Task: estimate the PBE0 result for triclinic ZnHg2S2Se (P1) (remark: doubtful: it includes the strain energy of another functional's geometry).
Answer: energy of mixing ΔE_mix (reference states: Hg3S2Se and Zn3S2Se, both in space group Cm) 7.407 meV atom⁻¹